Simulation summary

indium monotelluride, free-standing 2D crystal, two layers, parallel, Te over Te / HSE / E_vac − E_VBM: 5.56 eV
WSTe, free-standing 2D crystal, two layers, turned 180°, S over W / r²SCAN (remark: doubtful) / E_vac − E_VBM: 3.14 eV
germanium carbide, free-standing 2D crystal, two layers, turned 180°, C over a hollow / GGA-PBEsol / E_vac − E_VBM: 4.64 eV
ordered In0.5Ga0.5Se, free-standing 2D crystal, two layers, parallel, Se over In / HSE (remark: doubtful) / E_vac − E_VBM: 6.15 eV
InS, sheet, two layers, turned 180°, S over In / BLYP / E_vac − E_VBM: 5.91 eV
CdInAlS4, free-standing 2D crystal / HSE06@PBE (remark: doubtful) / E_vac − E_VBM: 5.87 eV
HfSe2, sheet, two layers, parallel, Se over Se / DFT-LDA / E_vac − E_VBM: 5.68 eV
WSe2, sheet, two layers, parallel, Se over W / HSE06@PBE (remark: doubtful: the step to a band edge, which was taken from another method's bands, may not hold here) / E_vac − E_VBM: 5.21 eV